Calculated properties

formula, symmetry, case, theory, remark, energy relative to the Pm-3m structure [meV/atom]
tetragonal PbHfO3 (lead hafnium oxide), "P4mm, No. 99", -, DFT (PBE), -, -27.54
Sn, Pmmn, -, DFT (PBE), doubtful, -36.46
cubic lead(II) zirconate, "Pm-3m, No. 221", started as Pmmm, DFT (PBE), -, 0.00
YAlO3, Pnma, -, DFT (PBEsol), -, -131.5